Calculations on U2Co3Si in P63/mmc with r2SCAN yield a bulk modulus of 185 GPa.